Simulation summary

step in which adsorbed H₂O and adsorbed I react to give adsorbed HI and adsorbed OH on Cu(111) by harmonic transition-state theory on optB88-vdW//rev-vdW-DF2 (remark: the same calculation in rev-vdW-DF2 missed its lab check on barriers) -> log10 of the forward rate constant in site⁻¹ s⁻¹ at 200 °C and unit coverages -3.5, log10 of the forward rate constant in site⁻¹ s⁻¹ at 300 °C and unit coverages -0.8, log10 of the forward rate constant in site⁻¹ s⁻¹ at 400 °C and unit coverages 1.2, log10 of the reverse rate constant in s⁻¹ at 300 °C, per site at unit coverages 12.3
dissociation of adsorbed Ta(CH₂) into adsorbed Ta and adsorbed CH₂ on the Al-terminated Al₃Ta(110) surface by harmonic transition-state theory on r²SCAN+rVV10//rev-vdW-DF2 (remark: the same calculation in rev-vdW-DF2 missed its lab check on barriers; the saddle has no imaginary mode on a rigid slab) -> decadic logarithm of the forward rate coefficient in s⁻¹ at 200 °C -4.9, decadic logarithm of the forward rate coefficient in s⁻¹ at 300 °C -2.0, decadic logarithm of the forward rate coefficient in s⁻¹ at 400 °C 0.1, log10 of the reverse rate constant in s⁻¹ at 300 °C, per site at unit coverages 6.1
NH₂N(ads) → NHN(ads) + H(ads) on the Ru(10-11) surface by harmonic transition-state theory on rev-vdW-DF2 (remark: this method missed its lab check on barriers) -> decadic logarithm of the forward rate coefficient in s⁻¹ at 200 °C 5.6, decadic logarithm of the forward rate coefficient in s⁻¹ at 300 °C 6.6, decadic logarithm of the forward rate coefficient in s⁻¹ at 400 °C 7.4, log10 of the reverse rate constant in s⁻¹ at 300 °C, per site at unit coverages 0.4
reaction Ni(EtCp)2* + H* → Ni(EtCp)* + EtCpH* on Si-terminated NiSi2(111), EtCpH: 1-ethylcyclopentadiene by harmonic transition-state theory on optB88-vdW//rev-vdW-DF2 (remark: the same calculation in rev-vdW-DF2 missed its lab check on barriers; the path may rise further; only an estimate, as no saddle converged) -> log10 of the forward rate constant in site⁻¹ s⁻¹ at 200 °C and unit coverages 1.7, log10 of the forward rate constant in site⁻¹ s⁻¹ at 300 °C and unit coverages 3.8, log10 of the forward rate constant in site⁻¹ s⁻¹ at 400 °C and unit coverages 5.3, log10 of the reverse rate constant in s⁻¹ at 300 °C, per site at unit coverages -12.2
decomposition SiH₃Cl* → SiH₃* + Cl* over Si-terminated PtSi(011), indexed with b < a < c by harmonic transition-state theory on optB88-vdW//rev-vdW-DF2 (remark: the same calculation in rev-vdW-DF2 missed its lab check on barriers) -> decadic logarithm of the forward rate coefficient in s⁻¹ at 200 °C 6.5, decadic logarithm of the forward rate coefficient in s⁻¹ at 300 °C 7.4, decadic logarithm of the forward rate coefficient in s⁻¹ at 400 °C 8.0, log10 of the reverse rate constant in s⁻¹ at 300 °C, per site at unit coverages -3.5, log10 of the fraction of gas-phase collisions with the surface that lead to reaction at 300 °C -4.3
reaction Co(cyclo[C(CHCH3)CHCHCHCH])(EtCp)* → Co(EtCp)* + cyclo[C(CHCH3)CHCHCHCH]* on Al/Co-terminated CoAl(110) by harmonic transition-state theory on optB88-vdW//rev-vdW-DF2 (remark: the same calculation in rev-vdW-DF2 missed its lab check on barriers; no saddle, as the path falls straight to the products) -> decadic logarithm of the forward rate coefficient in s⁻¹ at 200 °C 13.0, decadic logarithm of the forward rate coefficient in s⁻¹ at 300 °C 13.1, decadic logarithm of the forward rate coefficient in s⁻¹ at 400 °C 13.1, log10 of the reverse rate constant in s⁻¹ at 300 °C, per site at unit coverages 1.4
the reaction CHNH* → HCN* + H* on Si-terminated hexagonal MoSi2(10-11) by harmonic transition-state theory on rev-vdW-DF2 (remark: this method missed its lab check on barriers) -> decadic logarithm of the forward rate coefficient in s⁻¹ at 200 °C 1.3, decadic logarithm of the forward rate coefficient in s⁻¹ at 300 °C 3.4, decadic logarithm of the forward rate coefficient in s⁻¹ at 400 °C 4.9, log10 of the reverse rate constant in s⁻¹ at 300 °C, per site at unit coverages 2.7
reaction TaF* → Ta* + F* on N-terminated ε-TaN(10-11) by harmonic transition-state theory on rev-vdW-DF2 (remark: this method missed its lab check on barriers) -> decadic logarithm of the forward rate coefficient in s⁻¹ at 200 °C -1.8, decadic logarithm of the forward rate coefficient in s⁻¹ at 300 °C 0.7, decadic logarithm of the forward rate coefficient in s⁻¹ at 400 °C 2.4, log10 of the reverse rate constant in s⁻¹ at 300 °C, per site at unit coverages 6.6
elementary step SiH₂OC(CH₃)(CHC(CH₃)(O))(ads) → acac(ads) + SiH₂(ads) on the Ni(111) surface, acac: acetylacetonate by harmonic transition-state theory on optB88-vdW//rev-vdW-DF2 (remark: the same calculation in rev-vdW-DF2 missed its lab check on barriers; the saddle has no imaginary mode on a rigid slab) -> decadic logarithm of the forward rate coefficient in s⁻¹ at 200 °C 6.6, decadic logarithm of the forward rate coefficient in s⁻¹ at 300 °C 7.8, decadic logarithm of the forward rate coefficient in s⁻¹ at 400 °C 8.6, log10 of the reverse rate constant in s⁻¹ at 300 °C, per site at unit coverages 10.3
the reaction Mo(NH2)(Cp)* + H* → Mo(NH2)* + CpH* on Mo/N-terminated β-Mo2N(001) by harmonic transition-state theory on rev-vdW-DF2 (remark: this method missed its lab check on barriers; only an estimate, as no saddle converged) -> log10 of the forward rate constant in site⁻¹ s⁻¹ at 200 °C and unit coverages -12.2, log10 of the forward rate constant in site⁻¹ s⁻¹ at 300 °C and unit coverages -7.9, log10 of the forward rate constant in site⁻¹ s⁻¹ at 400 °C and unit coverages -4.8, log10 of the reverse rate constant in s⁻¹ at 300 °C, per site at unit coverages 0.4
the reaction Al(CH3CH(CH2)CH3)2(Me-amd)* → Al(CH3CH(CH2)CH3)2* + Me-amd* on Al-terminated θ-CuAl2(001), Me-amd: N,N'-dimethylacetamidinate by harmonic transition-state theory on rev-vdW-DF2 (remark: this method missed its lab check on barriers; the path may rise further; only an estimate, as no saddle converged) -> decadic logarithm of the forward rate coefficient in s⁻¹ at 200 °C 3.0, decadic logarithm of the forward rate coefficient in s⁻¹ at 300 °C 4.7, decadic logarithm of the forward rate coefficient in s⁻¹ at 400 °C 6.0, log10 of the reverse rate constant in s⁻¹ at 300 °C, per site at unit coverages 3.5, log10 of the fraction of gas-phase collisions with the surface that lead to reaction at 300 °C -0.9
reaction CH2C(C)CH* → CH2CC* + CH* on Al-terminated RuAl(100) precovered with 1.9 tmm per nm², 1.07 nm² cell, tmm: trimethylenemethane by harmonic transition-state theory on rev-vdW-DF2 (remark: this method missed its lab check on clean surfaces' barriers; the barrier may be far too high, as the path may not begin at the reactant's lowest pose) -> decadic logarithm of the forward rate coefficient in s⁻¹ at 200 °C -0.5, decadic logarithm of the forward rate coefficient in s⁻¹ at 300 °C 1.9, decadic logarithm of the forward rate coefficient in s⁻¹ at 400 °C 3.7, log10 of the reverse rate constant in s⁻¹ at 300 °C, per site at unit coverages 2.4